DFT results

## NbPd5Zn4 [P4/mmm]
r2SCAN meta-GGA results
interband ε_2 at 3 eV: 11
interband ε_2 at 5 eV: 7.4

## TaRh5In4 [P4/mmm]
r2SCAN meta-GGA results
average Ta Bader charge: 1.37 e
average Rh Bader charge: -0.80 e
average In Bader charge: 0.65 e